r²SCAN on r²SCAN+rVV10 geometries run on clean AlN(101̄0) slab, F atom (bonded to Al of the surface) of reacted F2 (split into 2 × F (on Al)), coverage = 1.08/nm2 (remark: other products may be lower) finished: ground-state Bader charge of F = -0.87 e, Bader charge of F with the core hole (hole charge included) = -0.01 e, Bader electrons gained by the adsorbate upon core-hole creation (overestimates the charge transfer) = 0.15
r²SCAN on r²SCAN+rVV10 geometries run on clean hexagonal La₂O₃(0001), F atom (bonded to Mo, and to 2 La of the surface; one of 2 alike) of intact adsorbed MoF6, coverage = 0.83/nm2 (remark: partly dissociated, with a bond stretched by over 18%; at best metastable, as a reacted form is lower; a bond of the surface opens) finished: ground-state Bader charge of F = -0.75 e, spread of the F 1s initial-state shifts across like atoms (highest minus lowest) = 0.23 eV
r²SCAN on r²SCAN+rVV10 geometries run on hydroxylated anatase TiO2(001), with 4.7 terminal OH per nm², F atom (bonded to Mo; F-Mo 1.84 Å; one of 2 alike) of intact adsorbed MoF6, coverage 0.78 per nm² (remark: the real surface's full reconstruction is left out; at best metastable, as a reacted form is lower) finished: ground-state Bader charge of F = -0.53 e, spread of the F 1s initial-state shifts across like atoms (highest minus lowest) = 0.11 eV
r²SCAN on r²SCAN+rVV10 geometries run on Mo(110) with one threefold-site O atom per two top-layer Mo atoms (2×1 periodicity), F atom (bonded to C, and to Mo of the surface) of intact adsorbed CF2, coverage = 0.89/nm2 finished: ground-state Bader charge of F = -0.65 e, Bader charge of F with the core hole (hole charge included) = 0.00 e, Bader electrons gained by the adsorbate upon core-hole creation (overestimates the charge transfer) = 0.62
r²SCAN on r²SCAN+rVV10 geometries run on bare GaAs(110), F atom (bonded to C; 3.6 Å above the adsorbate-free surface's top heavy atom; one of 3 alike) of intact adsorbed hexafluoroacetylacetone (enol), coverage 0.74 per nm² finished: ground-state Bader charge of F = -0.66 e, Bader charge of F with the core hole (hole charge included) = 0.07 e, Bader electrons gained by the adsorbate upon core-hole creation (overestimates the charge transfer) = 0.17, spread of the F 1s initial-state shifts across like atoms (highest minus lowest) = 0.15 eV
r2SCAN run on an extra F atom in amorphous Al60Ti40, in one cell, at the most stable site, with nearby atoms Ti 2.05, Ti 2.05, Ti 2.08, Ti 2.12 Å away (remark: a learned potential made the glass) finished: F Bader charge = -0.87 e, estimated fluorine partial volume v_F = 7.9 Å3, change in net moment of the cell on inserting fluorine = -1.18 μ_B, max. displacement u_max of the host atoms (reached by Al) = 0.40 angstrom
r2SCAN run on RuAl (Pm3̄m), fluorine substituting for ruthenium at an off-centre position, CsCl structure, 108-atom host supercell finished: Bader charge on F = -0.94 e, closest F-Al contact = 1.96 angstrom, off-center displacement of F = 0.96 angstrom, coordination number of F = 2, Ω_rel = 2.7 Å3, lowest eigenvalue of the elastic dipole tensor = 2.5 eV
r2SCAN run on 4H-SiC (P63mc), interstitial C next to interstitial F, 4H polytype, charge -3, atom: F with 4 Si at 1.89 to 1.98 Å and 7 C at 2.30 to 2.43 Å, part of the defect finished: ground-state Bader charge of F = -0.97 e
r2SCAN run on TiTaN2 (I41/amd), F migration by the interstitial mechanism, at the highest saddle for diffusion within the (001) plane, F next to 1 Ti and 1 Ta and 2 N, host N displaced off the lattice sites (remark: the real crystal is probably full of vacancies, unlike this ideal one) finished: Bader charge on F = -0.79 e, F Bader volume = 7.7 Å3
r2SCAN run on diamond-cubic Ge (Fd3̄m), pair made of S at a substitutional site and F in an interstitial position, at the measured lattice, charge +1, atom: F with 1 Ge at 1.90 Å, part of the defect finished: ground-state Bader charge of F = -0.81 e
r²SCAN on r²SCAN+rVV10 geometries run on α-cristobalite SiO2(101) with 4.9 single silanols per nm², F atom (in a molecule with no bond to the surface; bonded to I; F-I 1.83 Å) of intact adsorbed IF5, coverage 0.61 per nm² finished: ground-state Bader charge of F = -0.58 e
r²SCAN on r²SCAN+rVV10 geometries run on β-Ga₂O₃(010), fluorinated to 2.9 nm⁻² terminal and 8.7 nm⁻² bridging F, surface F atom (bonded to Ga, and to Si of the adsorbate; 0.1 Å below the adsorbate-free surface's top heavy atom) beside reacted SiMe3Cl (split into C3H9Si (on F) and Cl (on Ga)), coverage = 0.73/nm2 (remark: the surface is metastable, as it has a lower form; other products may be lower) finished: ground-state Bader charge of F = -0.85 e, Bader charge of F with the core hole (hole charge included) = -0.07 e
r²SCAN on r²SCAN+rVV10 geometries run on fluorinated wurtzite-phase ZnO(101̄0) carrying 11.9 F/nm², F atom (bonded to 3 Zn of the surface) of reacted F2 (split into 2 × F (on Zn)), coverage = 0.75/nm2 (remark: the surface is metastable, as it has a lower form; other products may be lower) finished: ground-state Bader charge of F = -0.75 e, Bader charge of F with the core hole (hole charge included) = -0.04 e, Bader electrons gained by the adsorbate upon core-hole creation (overestimates the charge transfer) = 0.28
r²SCAN on r²SCAN+rVV10 geometries run on pristine β-Si₃N₄(101̄0), F atom (in F4W; bonded to W; one of 4 alike) of reacted WF6 (split into F4W (on N) and 2 × F (on Si)), coverage = 0.76/nm2 (remark: other products may be lower) finished: ground-state Bader charge of F = -0.60 e, spread of the F 1s initial-state shifts across like atoms (highest minus lowest) = 0.06 eV
r²SCAN on r²SCAN+rVV10 geometries run on (2×2)-O/Ru(0001) (0.25 ML, hcp hollow), F atom (bonded to Ti; one of 2 alike) of intact adsorbed TiF4, coverage = 0.99/nm2 (remark: a bond of the surface opens) finished: ground-state Bader charge of F = -0.64 e, Bader charge of F with the core hole (hole charge included) = 0.01 e, Bader electrons gained by the adsorbate upon core-hole creation (overestimates the charge transfer) = 0.50, spread of the F 1s initial-state shifts across like atoms (highest minus lowest) = 0.31 eV
r²SCAN on r²SCAN+rVV10 geometries run on surface-fluorinated (1̄11)-oriented monoclinic HfO₂ (fluorine areal density 18.3 nm⁻²), surface F atom (bonded to Hf; 0.5 Å below the adsorbate-free surface's top heavy atom) beside intact adsorbed dicobalt hexacarbonyl tert-butylacetylene, coverage = 0.76/nm2 (remark: the surface is metastable, as it has a lower form; a bond of the surface opens; less sure, as electrons probably drifted into a level that the hole pulls down) finished: Bader charge of F with the core hole (hole charge included) = 0.04 e
r2SCAN run on alpha-quartz GeO₂, pair made of an Al substitutional on Ge and a F substitutional on O, charge 0, atom: F with 1 Ge at 1.82 Å and 1 Al at 1.87 Å, part of the defect finished: ground-state Bader charge of F = -0.80 e
r2SCAN run on wurtzite BeO (P6₃mc), pair made of a F substitutional on O and a Li substitutional on Be, charge 0, atom: F with 3 Be at 1.74 to 1.78 Å and 1 Li at 1.85 Å, part of the defect finished: ground-state Bader charge of F = -0.93 e
r2SCAN run on wurtzite GaN, pair made of a Cd substitutional on Ga and a F substitutional on N, charge +1, atom: F with 3 Ga at 2.12 to 2.18 Å and 1 Cd at 2.39 Å, part of the defect finished: ground-state Bader charge of F = -0.82 e